We ran DFT (PBEsol) on Ga5B2P4Sb3 (R3m) and found that its V/N is 20.6 Å^3/atom.
We ran PET-OMAD-S (machine-learned potential) on cubic IrV7 (Im-3m, no. 229) and found that its V/N is 13.0 Å^3/atom.